First-principles data

When the reaction O-Mn(iPr-amd)* + N2H4 → O-Mn(NHNH2)* + HiPr-amd (co-reactant's ligand exchange; following O-H* + Mn(iPr-amd)2 → O-Mn(iPr-amd)* + HiPr-amd; the grafted Mn is bonded to one O and one OH of the surface; iPr-amd = N,N'-diisopropylacetamidinato) on α-cristobalite SiO2(101) with 4.9 single silanols per nm² (1.63 nm² cell) is calculated with r2SCAN+rVV10, the Mn-N bond length of the newly formed bond in the product is 1.95 Å.